{"compound": "surface dissociation step SiHI2* + * → SiHI* + I* on Co/Si-terminated CoSi(100)", "method": "harmonic transition-state theory on rev-vdW-DF2", "remark": "this method missed its lab check on barriers", "log10 of the forward rate constant in s⁻¹ (200 °C)": 11.8, "log10 of the forward rate constant in s⁻¹ (300 °C)": 11.9, "log10 of the forward rate constant in s⁻¹ (400 °C)": 12.0}